Computed values

| Formula | Case | Functional | Remark | Intrinsic coercive field from the path's steepest slope (forward) [MV/cm] | Intrinsic coercive field from the path's steepest slope (backward) [MV/cm] |
|---|---|---|---|---|---|
| titanium-doped HfO2 in the polar Pca2_1 phase, Ti on 12.5% of cation sites | uniform cation-plane-crossing switching path through Pbcm (oxygen crosses), (001) film, ε_biax = 0%, one quasirandom Hf28Ti4O64 cell | DFT (LDA) | the same calculation in r2SCAN+rVV10 missed its lab check; real films switch at far lower fields | 16.8 | 16.8 |
| polar orthorhombic (Pca21) ZrO2 with Ga on 6.25% of the cation sites and compensating vacancies on 1.56% of the O sites | (001) film at +2% biaxial strain, one quasi-random Zr30Ga2O63 cell, uniform polarization reversal with oxygen crossing the cation planes, through Pbcm | DFT (r2SCAN) | the same calculation in r2SCAN+rVV10 missed its lab check; real films switch at far lower fields | 17.1 | 15.0 |
| ZrO2:(La,Cl) in the polar Pca2₁ phase, 6.25% cation-site La and 3.12% anion-site Cl | fully relaxed, one Zr30La2O62Cl2 SQS, uniform switching through the tetragonal P4_2/nmc structure | DFT-PBEsol | the same calculation in r2SCAN+rVV10 missed its lab check; real films switch at far lower fields | 12.0 | 12.6 |
| Li/Si co-substituted wurtzite AlN with cation-site fractions of 2.08% Li and 4.17% Si | fully relaxed, one Al45Si2LiN48 SQS, uniform switching through the layered hexagonal (P6_3/mmc) structure | DFT (r2SCAN) | the same calculation in r2SCAN+rVV10 missed its lab check; real films switch at far lower fields | 31.7 | 32.0 |
| wurtzite AlN containing 8.33 at.% yttrium relative to total cations | (0001) film, -2% biaxial strain, Al44Y4N48 SQS cell, homogeneous polarization switching via the h-BN-like structure | DFT-PBEsol | the same calculation in r2SCAN+rVV10 missed its lab check; real films switch at far lower fields | 41.6 | 41.6 |
| polar orthorhombic (Pca21) Hf0.5Zr0.5O2 with Lu on 6.25% of the cation sites and compensating vacancies on 1.56% of the O sites | (111) film at 0% biaxial strain, one quasi-random Hf15Zr15Lu2O63 cell, uniform polarization reversal through the tetragonal structure | DFT (r2SCAN) | the same calculation in r2SCAN+rVV10 missed its lab check; probably an upper bound; real films switch at far lower fields | 11.3 | 9.8 |
| wurtzite GaN with Mg on 37.5% of the cation sites and W on 12.5% of the cation sites | stress-free, one quasi-random Ga24Mg18W6N48 cell, uniform polarization reversal through the layered hexagonal structure | DFT (r2SCAN) | the same calculation in r2SCAN+rVV10 missed its lab check; an electronic state is unsure; real films switch at far lower fields | 16.2 | 14.1 |
| Pca2₁ Hf0.5Zr0.5O2 with 3.12% Sr on cation sites, compensated by vacancies on 1.56% of O sites | film orientation (111), biaxial strain +2%, one Zr16Hf15SrO63 SQS, switching path: uniform, polar ↔ spacer layer swap | DFT (r2SCAN) | the same calculation in r2SCAN+rVV10 missed its lab check; another path to the same state is lower; real films switch at far lower fields | 9.7 | 9.5 |
| polar Pca2₁ HfO2 with cation-site fractions of 3.12% Mg and 3.12% W | zero external stress, one special quasi-random Hf30MgWO64 cell, domain-wall-free switching with interchange of the spacer and polar layers | DFT (LDA) | the same calculation in r2SCAN+rVV10 missed its lab check; real films switch at far lower fields | 17.2 | 17.4 |
| wurtzite Al0.67Sc0.33N with Hf on 2.08% of the cation sites and C on 2.08% of the anion sites | stress-free, one quasi-random Al31Sc16HfCN47 cell, uniform polarization reversal through the layered hexagonal structure | r²SCAN+rVV10 | this method missed its lab check; real films switch at far lower fields | 12.0 | 11.0 |
| polar orthorhombic (Pca21) ZrO2 with Nd on 6.25% of the cation sites and compensating vacancies on 1.56% of the O sites | (111) film at 0% biaxial strain, one quasi-random Zr30Nd2O63 cell, uniform polarization reversal with oxygen crossing the cation planes, through Pbcm | r²SCAN+rVV10 | this method missed its lab check; real films switch at far lower fields | 14.9 | 13.9 |
| Pca21 HfO2 with S replacing 3.12% of the anions | stress-free conditions, Hf32O62S2 computational cell, concerted polarization reversal of the whole cell via the tetragonal state | r²SCAN+rVV10 | this method missed its lab check; the tetragonal structure is distorted; real films switch at far lower fields | 19.8 | 21.8 |